Calculated properties

[HSE06] cubic BAs (space group F-43m), F on As's site: maximum stable charge state, q_max = 1 e, lowest stable charge state = -1 e
[r²SCAN+rVV10 with HSE06 band edges] t-tellurium, molybdenum in an interstitial position (remark: a lower state may be missing; a charge may not be stable; this method missed its lab check): maximum stable charge state, q_max = 3 e
[DD-RSH-CAM] In3AlAs4 (space group No. 215), sodium in an interstitial position, alloy with ordered site occupancies (remark: a lower state may be missing; this method missed its lab check): maximum stable charge state, q_max = 1 e, lowest stable charge state = 0.00 e
[r²SCAN with HSE06 band edges] wurtzite zinc monoxide, palladium on the zinc site (remark: a further charge may be stable): maximum stable charge state, q_max = 1 e
[HSE06] hexagonal lanthanum sesquioxide, bromine on the oxygen site, lattice site of multiplicity 1 and Wyckoff letter a, bonded to 6 La and 6 O, bond lengths averaging 2.94 Å (remark: a lower state may be missing; a further charge may be stable; this method missed its lab check): maximum stable charge state, q_max = 1 e
[dielectric-dependent range-separated hybrid r²SCAN] C on S's site in free-standing monolayer GaS: highest thermodynamically stable charge state = 1 e, most negative stable charge state = -1 e
[HSE06] 2H-WS2 (space group P63/mmc), N on S's site (remark: not checked against measurements): maximum stable charge state, q_max = 0.00 e, lowest stable charge state = -1 e
[HSE06] 4H-carborundum, lithium on the silicon site, substitutional site 2a, coordination number 4 with C ligands, mean bond length at the site 1.88 Å (remark: a charge may not be stable): maximum stable charge state, q_max = 1 e, lowest stable charge state = -3 e
[HSE06] adatom of H on free-standing monolayer MoS2 (2H) under 2% biaxial compression: highest thermodynamically stable charge state = 1 e, most negative stable charge state = -1 e
[HSE06] rhombohedral yttrium oxide fluoride, tin on the yttrium site (remark: this method missed its lab check): maximum stable charge state, q_max = 1 e, lowest stable charge state = -1 e
[HSE06] wurtzite beryllium monoxide (space group No. 186), chlorine in an interstitial position (remark: a lower state may be missing; the guest may have taken a host atom's site; this method missed its lab check): maximum stable charge state, q_max = 1 e, lowest stable charge state = -1 e
[r²SCAN+rVV10 with HSE06 band edges] antimonselite (diantimony triselenide), yttrium on the antimony site, 4c site, 6-fold coordinated by selenium, average site–Se distance 2.95 Å (remark: a charge may not be stable): maximum stable charge state, q_max = 2 e